Relaxed structures from a DFT study of these cases:
- a 2-atom Sb cluster on Rh(111)
- a single Sb adatom on Rh(111)
- a 3-atom Sb cluster on Rh(111)
- a 4-atom Sb cluster on Rh(111)
- a 5-atom Sb cluster on Rh(111)
- a 6-atom Sb cluster on Rh(111)

They can include metastable forms and reference structures, such as a clean host or a free molecule. Learned potentials proposed many of the starting structures, and made any amorphous part.

A slab (Rh64Sb4), relaxed in RPBE with the first 32 atoms held:
68
Lattice="10.9002 0 0 5.4501 9.4399 0 0 0 25.5347" pbc="T T F"
Rh 1.362 0.787 2.035
Rh 4.088 0.787 2.035
Rh 6.812 0.787 2.035
Rh 9.538 0.787 2.035
Rh 2.725 3.147 2.035
Rh 5.45 3.147 2.035
Rh 8.175 3.147 2.035
Rh 10.9 3.147 2.035
Rh 4.088 5.506 2.035
Rh 6.812 5.506 2.035
Rh 9.538 5.506 2.035
Rh 12.262 5.506 2.035
Rh 5.45 7.866 2.035
Rh 8.175 7.866 2.035
Rh 10.9 7.866 2.035
Rh 13.625 7.866 2.035
Rh 2.725 1.573 4.259
Rh 5.45 1.573 4.259
Rh 8.175 1.573 4.259
Rh 10.9 1.573 4.259
Rh 4.088 3.933 4.259
Rh 6.812 3.933 4.259
Rh 9.538 3.933 4.259
Rh 12.262 3.933 4.259
Rh 5.45 6.293 4.259
Rh 8.175 6.293 4.259
Rh 10.9 6.293 4.259
Rh 13.625 6.293 4.259
Rh 6.812 8.653 4.259
Rh 9.538 8.653 4.259
Rh 12.262 8.653 4.259
Rh 14.988 8.653 4.259
Rh 8.179 0.001 6.441
Rh 4.07 2.36 6.435
Rh 6.822 2.361 6.435
Rh 5.453 4.72 6.436
Rh 8.192 4.718 6.443
Rh 13.614 4.71 6.443
Rh 4.096 7.088 6.434
Rh 6.812 7.092 6.434
Rh 12.252 7.08 6.447
Rh 10.892 9.427 6.445
Rh 0.013 0.01 6.459
Rh 9.552 2.361 6.458
Rh 12.255 2.353 6.474
Rh 10.901 4.72 6.46
Rh 9.539 7.08 6.458
Rh 8.172 9.437 6.461
Rh 6.812 0.79 8.619
Rh 8.133 3.145 8.627
Rh 2.768 3.168 8.629
Rh 5.457 3.153 8.621
Rh 4.106 5.508 8.621
Rh 6.799 5.501 8.625
Rh 5.436 7.832 8.626
Rh 10.919 7.877 8.643
Rh 13.633 7.867 8.618
Rh 4.153 0.829 8.676
Rh 9.483 0.758 8.679
Rh 9.481 5.516 8.688
Rh 12.338 5.538 8.681
Rh 8.163 7.81 8.678
Rh 1.386 0.783 8.8
Rh 10.898 3.148 8.772
Sb 10.735 1.475 10.839
Sb 10.928 4.946 10.777
Sb 8.434 9.312 10.755
Sb 10.978 3.244 13.021

A slab (Rh64Sb5), relaxed in PBEsol with the first 32 atoms held:
69
Lattice="10.692 0 0 5.346 9.2596 0 0 0 25.047" pbc="T T F"
Rh 1.336 0.772 1.996
Rh 4.01 0.772 1.996
Rh 6.682 0.772 1.996
Rh 9.356 0.772 1.996
Rh 2.673 3.087 1.996
Rh 5.346 3.087 1.996
Rh 8.019 3.087 1.996
Rh 10.692 3.087 1.996
Rh 4.01 5.401 1.996
Rh 6.682 5.401 1.996
Rh 9.356 5.401 1.996
Rh 12.028 5.401 1.996
Rh 5.346 7.716 1.996
Rh 8.019 7.716 1.996
Rh 10.692 7.716 1.996
Rh 13.365 7.716 1.996
Rh 2.673 1.543 4.178
Rh 5.346 1.543 4.178
Rh 8.019 1.543 4.178
Rh 10.692 1.543 4.178
Rh 4.01 3.858 4.178
Rh 6.682 3.858 4.178
Rh 9.356 3.858 4.178
Rh 12.028 3.858 4.178
Rh 5.346 6.173 4.178
Rh 8.019 6.173 4.178
Rh 10.692 6.173 4.178
Rh 13.365 6.173 4.178
Rh 6.682 8.488 4.178
Rh 9.356 8.488 4.178
Rh 12.028 8.488 4.178
Rh 14.702 8.488 4.178
Rh 5.345 0.002 6.348
Rh 10.695 0.011 6.34
Rh 4.009 2.314 6.346
Rh 6.681 2.319 6.339
Rh 9.36 2.318 6.344
Rh 12.024 2.316 6.347
Rh 2.671 4.614 6.336
Rh 5.345 4.636 6.316
Rh 8.022 4.616 6.325
Rh 10.698 4.634 6.342
Rh 6.679 6.949 6.318
Rh 12.022 6.936 6.34
Rh 9.364 6.952 6.323
Rh 14.704 6.954 6.315
Rh 13.365 9.246 6.306
Rh 8.02 9.254 6.335
Rh 6.718 0.744 8.506
Rh 9.318 0.743 8.502
Rh 2.677 3.071 8.512
Rh 5.358 3.129 8.52
Rh 8.005 3.103 8.505
Rh 4.066 5.447 8.492
Rh 6.686 5.406 8.465
Rh 9.305 5.427 8.486
Rh 5.341 7.699 8.475
Rh 8.012 7.671 8.496
Rh 10.712 7.706 8.492
Rh 13.371 7.733 8.46
Rh 1.333 0.77 8.587
Rh 4.037 0.778 8.578
Rh 10.682 3.09 8.58
Rh 12.063 5.437 8.613
Sb 10.519 1.468 10.62
Sb 5.534 1.625 10.583
Sb 2.983 4.529 10.589
Sb 10.505 4.785 10.616
Sb 8.066 9.079 10.609

A slab (Rh64Sb5), relaxed in PBEsol with the first 32 atoms held:
69
Lattice="10.692 0 0 5.346 9.2596 0 0 0 25.047" pbc="T T F"
Rh 1.336 0.772 1.996
Rh 4.01 0.772 1.996
Rh 6.682 0.772 1.996
Rh 9.356 0.772 1.996
Rh 2.673 3.087 1.996
Rh 5.346 3.087 1.996
Rh 8.019 3.087 1.996
Rh 10.692 3.087 1.996
Rh 4.01 5.401 1.996
Rh 6.682 5.401 1.996
Rh 9.356 5.401 1.996
Rh 12.028 5.401 1.996
Rh 5.346 7.716 1.996
Rh 8.019 7.716 1.996
Rh 10.692 7.716 1.996
Rh 13.365 7.716 1.996
Rh 2.673 1.543 4.178
Rh 5.346 1.543 4.178
Rh 8.019 1.543 4.178
Rh 10.692 1.543 4.178
Rh 4.01 3.858 4.178
Rh 6.682 3.858 4.178
Rh 9.356 3.858 4.178
Rh 12.028 3.858 4.178
Rh 5.346 6.173 4.178
Rh 8.019 6.173 4.178
Rh 10.692 6.173 4.178
Rh 13.365 6.173 4.178
Rh 6.682 8.488 4.178
Rh 9.356 8.488 4.178
Rh 12.028 8.488 4.178
Rh 14.702 8.488 4.178
Rh 2.669 0.012 6.339
Rh 8.022 0.003 6.343
Rh 1.347 2.311 6.342
Rh 4.008 2.32 6.343
Rh 6.681 2.317 6.339
Rh 5.345 4.617 6.326
Rh 8.023 4.63 6.333
Rh 10.692 4.614 6.331
Rh 13.36 4.638 6.335
Rh 6.686 6.946 6.321
Rh 12.039 6.944 6.331
Rh 14.694 6.95 6.332
Rh 9.35 6.962 6.308
Rh 10.689 9.249 6.303
Rh 5.344 9.254 6.341
Rh 9.359 2.316 6.357
Rh 4.044 0.745 8.503
Rh 6.638 0.744 8.482
Rh 5.362 3.105 8.501
Rh 10.7 3.086 8.505
Rh 4.055 5.418 8.508
Rh 6.67 5.408 8.477
Rh 11.983 5.441 8.535
Rh 9.338 5.46 8.486
Rh 5.356 7.668 8.502
Rh 8.029 7.697 8.472
Rh 10.681 7.726 8.455
Rh 13.345 7.705 8.493
Rh 1.347 0.773 8.585
Rh 9.332 0.767 8.591
Rh 2.677 3.1 8.579
Rh 8.009 3.125 8.595
Sb 2.851 1.501 10.617
Sb 7.784 1.462 10.622
Sb 9.591 4.071 10.588
Sb 13.388 4.846 10.579
Sb 5.331 9.071 10.614

A slab (Rh64Sb5), relaxed in PBEsol with the first 32 atoms held:
69
Lattice="10.692 0 0 5.346 9.2596 0 0 0 25.047" pbc="T T F"
Rh 1.336 0.772 1.996
Rh 4.01 0.772 1.996
Rh 6.682 0.772 1.996
Rh 9.356 0.772 1.996
Rh 2.673 3.087 1.996
Rh 5.346 3.087 1.996
Rh 8.019 3.087 1.996
Rh 10.692 3.087 1.996
Rh 4.01 5.401 1.996
Rh 6.682 5.401 1.996
Rh 9.356 5.401 1.996
Rh 12.028 5.401 1.996
Rh 5.346 7.716 1.996
Rh 8.019 7.716 1.996
Rh 10.692 7.716 1.996
Rh 13.365 7.716 1.996
Rh 2.673 1.543 4.178
Rh 5.346 1.543 4.178
Rh 8.019 1.543 4.178
Rh 10.692 1.543 4.178
Rh 4.01 3.858 4.178
Rh 6.682 3.858 4.178
Rh 9.356 3.858 4.178
Rh 12.028 3.858 4.178
Rh 5.346 6.173 4.178
Rh 8.019 6.173 4.178
Rh 10.692 6.173 4.178
Rh 13.365 6.173 4.178
Rh 6.682 8.488 4.178
Rh 9.356 8.488 4.178
Rh 12.028 8.488 4.178
Rh 14.702 8.488 4.178
Rh 10.691 0.001 6.317
Rh 1.347 2.315 6.305
Rh 4.013 2.301 6.332
Rh 6.674 2.304 6.33
Rh 9.346 2.309 6.317
Rh 5.357 4.64 6.3
Rh 8.02 4.628 6.316
Rh 10.697 4.638 6.305
Rh 13.362 4.628 6.321
Rh 4.024 6.949 6.3
Rh 6.699 6.954 6.339
Rh 12.019 6.954 6.332
Rh 13.351 9.257 6.33
Rh 9.355 6.956 6.35
Rh 8.029 9.254 6.35
Rh 10.681 9.253 6.4
Rh 10.684 3.082 8.45
Rh 4.02 5.407 8.445
Rh 1.266 0.822 8.461
Rh 9.356 0.783 8.475
Rh 2.651 3.117 8.471
Rh 8.029 3.081 8.475
Rh 5.335 3.165 8.455
Rh 9.364 5.314 8.461
Rh 6.674 5.399 8.467
Rh 12.044 5.367 8.471
Rh 5.34 7.709 8.467
Rh 13.428 7.667 8.455
Rh 6.714 0.79 8.633
Rh 7.985 7.697 8.62
Rh 3.999 0.813 8.662
Rh 10.723 7.686 8.662
Sb 2.366 0.119 10.637
Sb 5.411 1.887 10.648
Sb 9.305 6.619 10.637
Sb 12.359 8.372 10.648
Sb 10.033 8.879 12.455

A slab (Rh64Sb5), relaxed in PBEsol with the first 32 atoms held:
69
Lattice="10.692 0 0 5.346 9.2596 0 0 0 25.047" pbc="T T F"
Rh 1.336 0.772 1.996
Rh 4.01 0.772 1.996
Rh 6.682 0.772 1.996
Rh 9.356 0.772 1.996
Rh 2.673 3.087 1.996
Rh 5.346 3.087 1.996
Rh 8.019 3.087 1.996
Rh 10.692 3.087 1.996
Rh 4.01 5.401 1.996
Rh 6.682 5.401 1.996
Rh 9.356 5.401 1.996
Rh 12.028 5.401 1.996
Rh 5.346 7.716 1.996
Rh 8.019 7.716 1.996
Rh 10.692 7.716 1.996
Rh 13.365 7.716 1.996
Rh 2.673 1.543 4.178
Rh 5.346 1.543 4.178
Rh 8.019 1.543 4.178
Rh 10.692 1.543 4.178
Rh 4.01 3.858 4.178
Rh 6.682 3.858 4.178
Rh 9.356 3.858 4.178
Rh 12.028 3.858 4.178
Rh 5.346 6.173 4.178
Rh 8.019 6.173 4.178
Rh 10.692 6.173 4.178
Rh 13.365 6.173 4.178
Rh 6.682 8.488 4.178
Rh 9.356 8.488 4.178
Rh 12.028 8.488 4.178
Rh 14.702 8.488 4.178
Rh 0.012 0.003 6.303
Rh 5.341 0.004 6.336
Rh 8.01 0 6.323
Rh 1.343 2.313 6.314
Rh 4.011 2.324 6.341
Rh 6.674 2.321 6.337
Rh 9.363 2.316 6.299
Rh 2.678 4.627 6.314
Rh 8.012 4.64 6.344
Rh 10.683 4.642 6.326
Rh 4.015 6.93 6.327
Rh 6.673 6.932 6.331
Rh 9.35 6.947 6.334
Rh 12.044 6.941 6.307
Rh 8.036 9.256 6.349
Rh 5.35 4.62 6.383
Rh 9.365 0.777 8.447
Rh 1.308 0.793 8.475
Rh 6.723 0.752 8.486
Rh 8.085 3.043 8.461
Rh 2.614 3.119 8.481
Rh 10.693 3.09 8.454
Rh 3.962 5.408 8.536
Rh 9.373 5.392 8.508
Rh 12.02 5.41 8.46
Rh 7.995 7.71 8.511
Rh 10.741 7.691 8.502
Rh 13.354 7.728 8.482
Rh 5.347 7.793 8.462
Rh 4.018 0.745 8.57
Rh 5.363 3.063 8.645
Rh 6.675 5.428 8.645
Sb 3.739 2.399 10.633
Sb 6.977 3.759 10.646
Sb 5.11 6.426 10.615
Sb 9.389 8.272 10.572
Sb 4.828 4.306 12.538

A slab (Rh64Sb5, net moment 3.1 μB), relaxed in r2SCAN+rVV10 with the first 32 atoms held:
69
Lattice="10.7147 0 0 5.3573 9.2792 0 0 0 25.1" pbc="T T F"
Rh 1.339 0.774 2
Rh 4.019 0.774 2
Rh 6.696 0.774 2
Rh 9.376 0.774 2
Rh 2.679 3.093 2
Rh 5.357 3.093 2
Rh 8.036 3.093 2
Rh 10.715 3.093 2
Rh 4.019 5.412 2
Rh 6.696 5.412 2
Rh 9.376 5.412 2
Rh 12.054 5.412 2
Rh 5.357 7.732 2
Rh 8.036 7.732 2
Rh 10.715 7.732 2
Rh 13.393 7.732 2
Rh 2.679 1.546 4.187
Rh 5.357 1.546 4.187
Rh 8.036 1.546 4.187
Rh 10.715 1.546 4.187
Rh 4.019 3.866 4.187
Rh 6.696 3.866 4.187
Rh 9.376 3.866 4.187
Rh 12.054 3.866 4.187
Rh 5.357 6.186 4.187
Rh 8.036 6.186 4.187
Rh 10.715 6.186 4.187
Rh 13.393 6.186 4.187
Rh 6.696 8.506 4.187
Rh 9.376 8.506 4.187
Rh 12.054 8.506 4.187
Rh 14.733 8.506 4.187
Rh 2.676 4.622 6.349
Rh 5.355 4.644 6.329
Rh 8.038 4.624 6.336
Rh 6.692 6.964 6.329
Rh 9.385 6.968 6.333
Rh 14.735 6.969 6.327
Rh 13.394 9.263 6.317
Rh 5.354 0.003 6.363
Rh 10.72 0.013 6.355
Rh 4.015 2.318 6.363
Rh 6.694 2.323 6.35
Rh 9.381 2.322 6.356
Rh 12.05 2.321 6.365
Rh 10.72 4.643 6.358
Rh 12.047 6.951 6.355
Rh 8.036 9.275 6.355
Rh 6.734 0.744 8.523
Rh 9.337 0.744 8.522
Rh 2.683 3.083 8.54
Rh 5.369 3.132 8.547
Rh 8.02 3.11 8.521
Rh 6.7 5.417 8.486
Rh 9.324 5.439 8.507
Rh 4.075 5.458 8.514
Rh 5.351 7.713 8.494
Rh 8.029 7.689 8.52
Rh 10.735 7.722 8.508
Rh 13.399 7.749 8.482
Rh 1.336 0.772 8.631
Rh 4.046 0.783 8.621
Rh 10.701 3.097 8.621
Rh 12.086 5.447 8.642
Sb 10.517 1.459 10.646
Sb 5.583 1.626 10.607
Sb 2.991 4.559 10.613
Sb 10.518 4.813 10.642
Sb 8.085 9.08 10.639

A slab (Rh64Sb5), relaxed in RPBE with the first 32 atoms held:
69
Lattice="10.9002 0 0 5.4501 9.4399 0 0 0 25.5347" pbc="T T F"
Rh 1.362 0.787 2.035
Rh 4.088 0.787 2.035
Rh 6.812 0.787 2.035
Rh 9.538 0.787 2.035
Rh 2.725 3.147 2.035
Rh 5.45 3.147 2.035
Rh 8.175 3.147 2.035
Rh 10.9 3.147 2.035
Rh 4.088 5.506 2.035
Rh 6.812 5.506 2.035
Rh 9.538 5.506 2.035
Rh 12.262 5.506 2.035
Rh 5.45 7.866 2.035
Rh 8.175 7.866 2.035
Rh 10.9 7.866 2.035
Rh 13.625 7.866 2.035
Rh 2.725 1.573 4.259
Rh 5.45 1.573 4.259
Rh 8.175 1.573 4.259
Rh 10.9 1.573 4.259
Rh 4.088 3.933 4.259
Rh 6.812 3.933 4.259
Rh 9.538 3.933 4.259
Rh 12.262 3.933 4.259
Rh 5.45 6.293 4.259
Rh 8.175 6.293 4.259
Rh 10.9 6.293 4.259
Rh 13.625 6.293 4.259
Rh 6.812 8.653 4.259
Rh 9.538 8.653 4.259
Rh 12.262 8.653 4.259
Rh 14.988 8.653 4.259
Rh 5.447 4.724 6.433
Rh 8.179 4.706 6.441
Rh 6.808 7.086 6.433
Rh 9.547 7.088 6.44
Rh 14.99 7.089 6.432
Rh 13.625 9.424 6.421
Rh 5.446 0.004 6.469
Rh 10.905 0.014 6.461
Rh 4.084 2.358 6.472
Rh 6.809 2.364 6.457
Rh 9.544 2.363 6.463
Rh 12.258 2.361 6.476
Rh 2.721 4.701 6.456
Rh 10.906 4.723 6.464
Rh 12.255 7.07 6.459
Rh 8.175 9.435 6.458
Rh 6.817 5.511 8.619
Rh 5.443 7.844 8.63
Rh 10.922 7.855 8.645
Rh 13.631 7.887 8.615
Rh 6.85 0.759 8.67
Rh 9.497 0.757 8.666
Rh 2.731 3.138 8.689
Rh 5.464 3.187 8.694
Rh 8.159 3.166 8.658
Rh 9.485 5.534 8.653
Rh 4.147 5.554 8.655
Rh 8.168 7.82 8.661
Rh 1.358 0.784 8.779
Rh 4.116 0.794 8.769
Rh 10.886 3.148 8.773
Rh 12.296 5.545 8.791
Sb 10.702 1.48 10.819
Sb 5.662 1.65 10.778
Sb 3.041 4.649 10.783
Sb 10.706 4.888 10.815
Sb 8.221 9.234 10.808

A slab (Rh64Sb5, net moment 2 μB), relaxed in r2SCAN+rVV10 with the first 32 atoms held:
69
Lattice="10.7147 0 0 5.3573 9.2792 0 0 0 25.1" pbc="T T F"
Rh 1.339 0.774 2
Rh 4.019 0.774 2
Rh 6.696 0.774 2
Rh 9.376 0.774 2
Rh 2.679 3.093 2
Rh 5.357 3.093 2
Rh 8.036 3.093 2
Rh 10.715 3.093 2
Rh 4.019 5.412 2
Rh 6.696 5.412 2
Rh 9.376 5.412 2
Rh 12.054 5.412 2
Rh 5.357 7.732 2
Rh 8.036 7.732 2
Rh 10.715 7.732 2
Rh 13.393 7.732 2
Rh 2.679 1.546 4.187
Rh 5.357 1.546 4.187
Rh 8.036 1.546 4.187
Rh 10.715 1.546 4.187
Rh 4.019 3.866 4.187
Rh 6.696 3.866 4.187
Rh 9.376 3.866 4.187
Rh 12.054 3.866 4.187
Rh 5.357 6.186 4.187
Rh 8.036 6.186 4.187
Rh 10.715 6.186 4.187
Rh 13.393 6.186 4.187
Rh 6.696 8.506 4.187
Rh 9.376 8.506 4.187
Rh 12.054 8.506 4.187
Rh 14.733 8.506 4.187
Rh 10.712 0 6.329
Rh 1.349 2.32 6.32
Rh 4.021 2.304 6.344
Rh 6.685 2.306 6.344
Rh 9.363 2.313 6.334
Rh 5.367 4.65 6.316
Rh 8.035 4.637 6.328
Rh 10.72 4.648 6.32
Rh 13.388 4.636 6.339
Rh 4.032 6.962 6.316
Rh 12.042 6.97 6.344
Rh 13.375 9.276 6.344
Rh 6.712 6.968 6.354
Rh 9.374 6.972 6.369
Rh 8.046 9.271 6.369
Rh 10.7 9.271 6.425
Rh 1.265 0.822 8.482
Rh 9.374 0.782 8.497
Rh 2.656 3.121 8.493
Rh 8.043 3.087 8.497
Rh 10.706 3.088 8.478
Rh 5.344 3.17 8.475
Rh 9.381 5.324 8.482
Rh 4.026 5.418 8.472
Rh 6.686 5.41 8.488
Rh 12.067 5.379 8.493
Rh 5.349 7.725 8.488
Rh 13.453 7.682 8.475
Rh 4.002 0.816 8.707
Rh 6.729 0.792 8.671
Rh 7.998 7.711 8.658
Rh 10.743 7.697 8.706
Sb 2.35 0.113 10.668
Sb 5.429 1.901 10.678
Sb 9.31 6.618 10.668
Sb 12.397 8.39 10.678
Sb 10.05 8.895 12.48

A slab (Rh64Sb5), relaxed in RPBE with the first 32 atoms held:
69
Lattice="10.9002 0 0 5.4501 9.4399 0 0 0 25.5347" pbc="T T F"
Rh 1.362 0.787 2.035
Rh 4.088 0.787 2.035
Rh 6.812 0.787 2.035
Rh 9.538 0.787 2.035
Rh 2.725 3.147 2.035
Rh 5.45 3.147 2.035
Rh 8.175 3.147 2.035
Rh 10.9 3.147 2.035
Rh 4.088 5.506 2.035
Rh 6.812 5.506 2.035
Rh 9.538 5.506 2.035
Rh 12.262 5.506 2.035
Rh 5.45 7.866 2.035
Rh 8.175 7.866 2.035
Rh 10.9 7.866 2.035
Rh 13.625 7.866 2.035
Rh 2.725 1.573 4.259
Rh 5.45 1.573 4.259
Rh 8.175 1.573 4.259
Rh 10.9 1.573 4.259
Rh 4.088 3.933 4.259
Rh 6.812 3.933 4.259
Rh 9.538 3.933 4.259
Rh 12.262 3.933 4.259
Rh 5.45 6.293 4.259
Rh 8.175 6.293 4.259
Rh 10.9 6.293 4.259
Rh 13.625 6.293 4.259
Rh 6.812 8.653 4.259
Rh 9.538 8.653 4.259
Rh 12.262 8.653 4.259
Rh 14.988 8.653 4.259
Rh 10.899 0 6.433
Rh 4.091 2.342 6.45
Rh 1.372 2.358 6.421
Rh 9.525 2.353 6.432
Rh 5.46 4.728 6.417
Rh 8.175 4.718 6.433
Rh 10.903 4.729 6.422
Rh 13.621 4.717 6.436
Rh 4.1 7.085 6.417
Rh 12.249 7.092 6.45
Rh 6.801 2.345 6.451
Rh 6.83 7.09 6.459
Rh 9.536 7.093 6.474
Rh 8.186 9.431 6.474
Rh 10.886 9.431 6.53
Rh 13.607 9.437 6.45
Rh 1.289 0.837 8.626
Rh 9.539 0.798 8.63
Rh 8.186 3.141 8.63
Rh 10.891 3.141 8.608
Rh 2.7 3.179 8.626
Rh 5.436 3.223 8.621
Rh 9.545 5.418 8.626
Rh 4.096 5.511 8.601
Rh 6.8 5.501 8.621
Rh 12.278 5.469 8.626
Rh 13.684 7.816 8.62
Rh 5.44 7.858 8.621
Rh 6.845 0.805 8.823
Rh 8.136 7.844 8.808
Rh 4.072 0.834 8.854
Rh 10.933 7.83 8.854
Sb 2.412 0.116 10.846
Sb 9.482 6.751 10.846
Sb 5.514 1.917 10.859
Sb 12.592 8.536 10.859
Sb 10.225 9.05 12.718

A slab (Rh64Sb6), relaxed in PBEsol with the first 32 atoms held:
70
Lattice="10.692 0 0 5.346 9.2596 0 0 0 25.047" pbc="T T F"
Rh 1.336 0.772 1.996
Rh 4.01 0.772 1.996
Rh 6.682 0.772 1.996
Rh 9.356 0.772 1.996
Rh 2.673 3.087 1.996
Rh 5.346 3.087 1.996
Rh 8.019 3.087 1.996
Rh 10.692 3.087 1.996
Rh 4.01 5.401 1.996
Rh 6.682 5.401 1.996
Rh 9.356 5.401 1.996
Rh 12.028 5.401 1.996
Rh 5.346 7.716 1.996
Rh 8.019 7.716 1.996
Rh 10.692 7.716 1.996
Rh 13.365 7.716 1.996
Rh 2.673 1.543 4.178
Rh 5.346 1.543 4.178
Rh 8.019 1.543 4.178
Rh 10.692 1.543 4.178
Rh 4.01 3.858 4.178
Rh 6.682 3.858 4.178
Rh 9.356 3.858 4.178
Rh 12.028 3.858 4.178
Rh 5.346 6.173 4.178
Rh 8.019 6.173 4.178
Rh 10.692 6.173 4.178
Rh 13.365 6.173 4.178
Rh 6.682 8.488 4.178
Rh 9.356 8.488 4.178
Rh 12.028 8.488 4.178
Rh 14.702 8.488 4.178
Rh 2.653 0.012 6.305
Rh 8.025 0.001 6.336
Rh 10.682 0 6.337
Rh 4.013 2.314 6.34
Rh 6.685 2.313 6.347
Rh 12.024 2.324 6.337
Rh 2.682 4.615 6.308
Rh 5.346 4.63 6.333
Rh 8.023 4.63 6.347
Rh 10.694 4.626 6.336
Rh 4.026 6.945 6.307
Rh 6.685 6.943 6.339
Rh 9.36 6.943 6.348
Rh 12.013 6.955 6.315
Rh 10.696 9.258 6.348
Rh 9.344 2.322 6.357
Rh 12.091 5.423 8.442
Rh 13.379 7.652 8.443
Rh 1.344 0.768 8.467
Rh 3.959 0.754 8.495
Rh 2.665 3.076 8.486
Rh 8.008 3.094 8.514
Rh 3.99 5.414 8.482
Rh 5.352 7.731 8.487
Rh 10.698 7.714 8.518
Rh 8.01 7.771 8.493
Rh 9.385 0.741 8.621
Rh 6.675 0.76 8.584
Rh 5.343 3.077 8.583
Rh 10.734 3.077 8.622
Rh 6.691 5.412 8.579
Rh 9.364 5.415 8.586
Sb 5.164 1.423 10.621
Sb 5.182 4.728 10.613
Sb 10.989 4.904 10.618
Sb 8.031 6.395 10.619
Sb 13.275 8.868 10.618
Sb 9.214 2.398 10.662

A slab (Rh64Sb6), relaxed in PBEsol with the first 32 atoms held:
70
Lattice="10.692 0 0 5.346 9.2596 0 0 0 25.047" pbc="T T F"
Rh 1.336 0.772 1.996
Rh 4.01 0.772 1.996
Rh 6.682 0.772 1.996
Rh 9.356 0.772 1.996
Rh 2.673 3.087 1.996
Rh 5.346 3.087 1.996
Rh 8.019 3.087 1.996
Rh 10.692 3.087 1.996
Rh 4.01 5.401 1.996
Rh 6.682 5.401 1.996
Rh 9.356 5.401 1.996
Rh 12.028 5.401 1.996
Rh 5.346 7.716 1.996
Rh 8.019 7.716 1.996
Rh 10.692 7.716 1.996
Rh 13.365 7.716 1.996
Rh 2.673 1.543 4.178
Rh 5.346 1.543 4.178
Rh 8.019 1.543 4.178
Rh 10.692 1.543 4.178
Rh 4.01 3.858 4.178
Rh 6.682 3.858 4.178
Rh 9.356 3.858 4.178
Rh 12.028 3.858 4.178
Rh 5.346 6.173 4.178
Rh 8.019 6.173 4.178
Rh 10.692 6.173 4.178
Rh 13.365 6.173 4.178
Rh 6.682 8.488 4.178
Rh 9.356 8.488 4.178
Rh 12.028 8.488 4.178
Rh 14.702 8.488 4.178
Rh 2.669 0.002 6.332
Rh 10.686 0.005 6.338
Rh 1.34 2.307 6.323
Rh 9.358 2.322 6.339
Rh 2.682 4.631 6.322
Rh 5.342 4.632 6.331
Rh 8.025 4.629 6.338
Rh 10.677 4.639 6.329
Rh 6.674 6.949 6.278
Rh 9.359 6.941 6.339
Rh 12.024 6.939 6.338
Rh 14.694 6.947 6.338
Rh 13.37 9.258 6.345
Rh 5.35 0 6.358
Rh 4.015 2.312 6.35
Rh 6.685 2.312 6.358
Rh 6.667 5.461 8.433
Rh 7.959 7.701 8.435
Rh 1.348 0.795 8.498
Rh 6.692 0.767 8.518
Rh 2.668 3.09 8.48
Rh 10.743 3.107 8.492
Rh 12.037 5.347 8.491
Rh 3.996 5.381 8.499
Rh 9.356 5.403 8.518
Rh 5.37 7.704 8.479
Rh 3.974 0.781 8.605
Rh 9.358 0.772 8.582
Rh 5.322 3.115 8.604
Rh 8.015 3.108 8.598
Rh 10.672 7.71 8.598
Rh 13.367 7.714 8.577
Sb 9.545 2.432 10.615
Sb 6.769 4.265 10.624
Sb 12.023 6.723 10.614
Sb 9.047 8.214 10.624
Sb 14.875 8.386 10.616
Sb 5.477 1.469 10.657

A slab (Rh64Sb6), relaxed in PBEsol with the first 32 atoms held:
70
Lattice="10.692 0 0 5.346 9.2596 0 0 0 25.047" pbc="T T F"
Rh 1.336 0.772 1.996
Rh 4.01 0.772 1.996
Rh 6.682 0.772 1.996
Rh 9.356 0.772 1.996
Rh 2.673 3.087 1.996
Rh 5.346 3.087 1.996
Rh 8.019 3.087 1.996
Rh 10.692 3.087 1.996
Rh 4.01 5.401 1.996
Rh 6.682 5.401 1.996
Rh 9.356 5.401 1.996
Rh 12.028 5.401 1.996
Rh 5.346 7.716 1.996
Rh 8.019 7.716 1.996
Rh 10.692 7.716 1.996
Rh 13.365 7.716 1.996
Rh 2.673 1.543 4.178
Rh 5.346 1.543 4.178
Rh 8.019 1.543 4.178
Rh 10.692 1.543 4.178
Rh 4.01 3.858 4.178
Rh 6.682 3.858 4.178
Rh 9.356 3.858 4.178
Rh 12.028 3.858 4.178
Rh 5.346 6.173 4.178
Rh 8.019 6.173 4.178
Rh 10.692 6.173 4.178
Rh 13.365 6.173 4.178
Rh 6.682 8.488 4.178
Rh 9.356 8.488 4.178
Rh 12.028 8.488 4.178
Rh 14.702 8.488 4.178
Rh 10.69 0.001 6.32
Rh 1.346 2.316 6.309
Rh 4.013 2.295 6.343
Rh 6.673 2.304 6.327
Rh 9.345 2.309 6.32
Rh 5.354 4.641 6.3
Rh 8.018 4.628 6.32
Rh 10.697 4.637 6.309
Rh 13.359 4.626 6.323
Rh 4.023 6.945 6.3
Rh 6.703 6.957 6.342
Rh 9.358 6.953 6.344
Rh 12.013 6.957 6.343
Rh 8.028 9.257 6.344
Rh 13.351 9.256 6.327
Rh 10.678 9.251 6.386
Rh 4.019 5.407 8.447
Rh 1.264 0.82 8.468
Rh 9.354 0.783 8.477
Rh 2.649 3.117 8.474
Rh 8.028 3.08 8.477
Rh 10.684 3.082 8.455
Rh 5.332 3.164 8.467
Rh 9.361 5.314 8.468
Rh 6.67 5.397 8.463
Rh 12.043 5.366 8.474
Rh 5.336 7.708 8.463
Rh 13.425 7.666 8.467
Rh 6.706 0.785 8.578
Rh 7.989 7.699 8.592
Rh 4 0.811 8.692
Rh 10.721 7.688 8.692
Sb 2.342 0.109 10.619
Sb 5.466 1.903 10.63
Sb 9.283 6.604 10.619
Sb 12.399 8.41 10.629
Sb 4.01 0.784 13.016
Sb 10.7 7.711 13.017
